Simulation summary

Ag$_{2}$GeSTe$_{2}$ [Cmc2$_{1}$], -1.6% uniaxial strain along [100] by r²SCAN -> atomic volume 27.8 Å3/atom
In3Ga3N5As [P3m1] by r²SCAN -> atomic volume 15.2 Å3/atom